Simulation summary

The etch step (*N)3Si(NH2) + HF(g) → (*N)2SiF(NH2) + *NH (HF breaking the Si-N back bond, with a neighbouring group of the surface as the proton's relay) on a-Si3N4 with 4.3 NH2/nm² and 4.3 NH/nm² (at the Si that starts bonded to N at 1.72, N at 1.75, N at 1.77 and N at 1.77 Å, whose 1.77 Å bond breaks, 1.16 nm² cell) was studied in HSE06-D3(BJ)//r²SCAN+rVV10 (remark: not checked against measurements; one patch of a glass that a learned potential made; one site of one small amorphous model; the surface is metastable, as it has a lower form), where its adsorption energy before reaction (negative if bound) equals -0.94 eV and its reaction energy (from the separated reactants to the product, at the best site found) equals -1.11 eV.

The reaction O-H* + SiH3(NiPr2) → O-SiH3* + HNiPr2 (first ligand exchange) on α-quartz SiO2(10-10) with 7.6 vicinal silanols per nm² (1.31 nm² cell) was studied in HSE06-D3(BJ)//r²SCAN+rVV10 (remark: not checked against measurements), where its adsorption energy before reaction (negative if bound) equals -0.74 eV, its reaction energy (from the separated reactants to the separated products) equals -0.66 eV, its reaction energy (from the separated reactants to the adsorbed products, before desorption) equals -1.02 eV and its desorption energy of the gaseous product equals 0.36 eV.

The reaction O-H* + GaMe3 → O-GaMe2* + CH4 (first ligand exchange) on hydroxylated α-Al2O3 (0001) with terminal and bridging OH densities of 5.1 and 5.1 nm⁻² respectively (1.37 nm² cell) was studied in rev-vdW-DF2//r²SCAN+rVV10 (remark: not checked against measurements), where its adsorption energy before reaction (negative if bound) equals -0.75 eV, its reaction energy (from the separated reactants to the separated products) equals -1.89 eV, its reaction energy (from the separated reactants to the separated products, at the best site found) equals -2.07 eV and its reaction energy (from the separated reactants to the adsorbed products, before desorption) equals -1.84 eV.

The etch step (*Ge)GeH2(OH) + HCl(g) → *GeH + GeH2Cl(OH)(g) (HCl breaking the last Ge-Ge back bond) on H-Ge(111) surface with each top Ge atom singly terminated (1.25 nm² cell) was studied in rev-vdW-DF2//r²SCAN+rVV10 (remark: not checked against measurements), where its adsorption energy before reaction (negative if bound) equals -0.40 eV, its reaction energy (from the separated reactants to the separated products) equals -0.13 eV, its reaction energy (from the separated reactants to the adsorbed products, before desorption) equals -0.37 eV and its desorption energy of the gaseous product equals 0.24 eV.

The reaction Al(CH3)3(g) → Al(CH3)2* + CH3* (dissociative adsorption; Al(CH3)2 goes to the Si rest atom and CH3 to the Si adatom) at an adatom and the nearest rest atom (bare Si and bare Si) on clean Si(111)-2×2 with adatoms (1.54 nm² cell) was studied in HSE06-D3(BJ)//r²SCAN+rVV10 (remark: not checked against measurements), where its adsorption energy before reaction (negative if bound) equals -1.27 eV and its reaction energy (from the separated reactants to the product) equals -2.58 eV.

Within rev-vdW-DF2//r²SCAN+rVV10, the etch step CHF3(g) → CHF2 (on 1 Ge) + F (on 1 Si) (CHF3 breaking its C-F bond) on bare Si0.5Ge0.5(100), with buckled dimers (p(2×2)) (1.22 nm² cell) (remark: not checked against measurements; one random arrangement of the alloy) is found to have an adsorption energy before reaction (negative if bound) of -0.21 eV and a reaction energy (from the separated reactants to the product) of -1.91 eV.

The etch step *TiCl3 + HCl(g) → *TiCl3-Cl + H (on 1 Cl) (HCl splitting its H-Cl bond; once the site has reacted with 3 HCl) on bare anatase TiO2(001) (1.28 nm² cell) was studied in HSE06-D3(BJ)//r²SCAN+rVV10 (remark: not checked against measurements; the surface is metastable, as it has a lower form), where its adsorption energy before reaction (negative if bound) equals -0.54 eV.

The reaction SiH4(g) + NH2* → NH(SiH3)* + H2(g) (exchange with a surface group; the molecule's Si atom gives one of its own H atoms to the leaving group, and takes the surface's) at a surface Ga atom on otherwise clean GaN(10-10) surface (a neighbouring N bears H, 1.32 nm² cell) was studied in ωB97M-V//r²SCAN+rVV10 (remark: not checked against measurements; the reference surface relaxed to a lower form; the surface rearranged as it relaxed), where its adsorption energy before reaction (negative if bound) equals -0.50 eV.

The reaction O-SnMe3* + H2O → O-SnMe2(OH)* + CH4 (co-reactant's ligand exchange; following O-H* + SnMe4 → O-SnMe3* + CH4; the grafted Sn is bonded to one O of the surface) on hexagonal wurtzite ZnO(0001) surface hydroxylated with 5.6 bridge-bonded OH per nm² (1.08 nm² cell) was studied in r²SCAN+rVV10 (remark: not checked against measurements; the polar slab has an unscreened field), where its adsorption energy before reaction (negative if bound) equals -1.21 eV, its reaction energy (from the separated reactants to the separated products) equals -1.12 eV, its reaction energy (from the separated reactants to the separated products, at the best site found) equals -1.25 eV, its reaction energy (from the separated reactants to the adsorbed products, before desorption) equals -1.28 eV and its desorption energy of the gaseous product equals 0.15 eV.

Within rev-vdW-DF2//r²SCAN+rVV10, the etch step (*C)3CH + CF3(g) → (*C)3C• + CHF3(g) (CF3• taking H) on diamond(111), with one H on each top C atom (0.88 nm² cell) (remark: not checked against measurements) is found to have an adsorption energy before reaction (negative if bound) of -0.18 eV, a reaction energy (from the separated reactants to the separated products) of -0.23 eV, a reaction energy (from the separated reactants to the adsorbed products, before desorption) of -0.51 eV and a desorption energy of the gaseous product of 0.28 eV.

Within rev-vdW-DF2//r²SCAN+rVV10, the reaction O-H* + GaMe3 → O-GaMe2* + CH4 (first ligand exchange) on hydroxylated monoclinic HfO2 (-111) with terminal and bridging OH densities of 2.3 and 2.3 nm⁻² respectively (1.31 nm² cell) (remark: not checked against measurements; includes a rearrangement of the surface; other bonds change too) is found to have an adsorption energy before reaction (negative if bound) of -1.03 eV.